| crystal | space group | system | method | remark | result |
|---|---|---|---|---|---|
| Ta-terminated rock-salt TaN(111) barrier layer of 7 atomic planes between fcc Al(111) leads | - | bottom-up layer order, 16:13:16 surface meshes in the common cell, largest strain 0.5%, in-plane misorientation of close-packed rows 14° between layers 1 and 2 and 14° between layers 2 and 3, crystal axes of the two leads aligned | RPBE | the same calculation in r2SCAN missed its lab check; an idealized interface; a lower structure may exist | thermodynamic work of adhesion, upper aluminum on TaN 3.11 J m⁻² |
| amorphous oxide with a metal composition of In:Ga:Zn = 1:2:1 | - | In atom (bonded to 5 O; 3.99 Å from the defect) at interstitial H (charge -1; as a hydroxyl; nearest metals In at 2.6 Å, Ga at 2.6 Å, In at 2.6 Å, Ga at 2.9 Å and Ga at 3.3 Å) | DFT-r2SCAN | such values missed their lab check, which had only other elements; a learned potential made the glass; metals trap two of the electrons, and in HSE06 such forms are almost never as stable as charge +1; includes a lasting rearrangement of the glass | ¹¹⁵In quadrupolar coupling constant C_Q -159 MHz; ηQ 0.65 |
| orthorhombic Pca2_1 ZrO2 doped with Si on 3.12% of the cation sites, with uncompensated vacancies on 1.56% of the O sites | - | σ = 0, Zr31SiO63 SQS (one configuration), lowest path found for P reversal of 32 f.u., no constraint on the path | HSE06 on r2SCAN+rVV10 geometries | the saddle is unconfirmed | computed electronic band gap (at the transition state) 2.02 eV |
| ZrSi2 | Cmcm | P on Si's site, the 4c Si site whose nearest neighbor is Si at 2.60 Å | DFT-PBEsol | not checked against measurements | E_f − E_f,min for P sites, Zr-rich limit bounded by zero native defect formation energy 0.09 eV; E_f − E_f,min for P sites, Si-rich limit bounded by zero native defect formation energy 0.13 eV; formation energy relative to the most stable P site, at the midpoint of the chemical potential range 0.09 eV |
| diamond cubic Si | Fd-3m | Ge on Si's site next to N on Si's site, charge +1, atom: N with 3 Si at 1.97 Å and 1 Ge at 2.34 Å, part of the defect | r2SCAN ΔSCF | such values missed their lab check; one k-point can split like atoms by about 0.3 eV; less sure, as charge may have moved towards the hole | N 1s XPS chemical shift vs. N on the Si site (q = -1) 1.76 eV; N 1s XPS shift due to final-state effects (referenced to nitrogen substituting for silicon in the -1 charge state) -0.45 eV |
| PH3 adsorbed on diamond(100)-(2×1), with one H on each dimer atom | - | coverage 0.99 per nm², intact | r2SCAN+rVV10 | - | total Bader charge summed over the adsorbate atoms, net of nuclear charge 0.00 e; VL shift upon adsorption 0.00 eV |
| single interstitial Ru atom in a-MgSiO3 | - | εF = Eg/2, referenced to the VBM | HSE06 on r2SCAN geometries | not checked against measurements; a learned potential made the glass | thermodynamically stable charge state 1 e |
| Cl_i in a-In-Ga-Zn-O (In:Ga:Zn = 2:1:1) | - | site where the -1 charge state is a chloride anion, Cl coordinated to one Ga at 2.56 Å and two In at 2.62 and 2.66 Å, EF at the conduction band edge, with respect to 1/2 Cl2 | DFT-HSE06 | a learned potential made the glass; not checked against measurements; one site in one model; includes a lasting rearrangement of the glass | E_f (q = -1) 0.12 eV |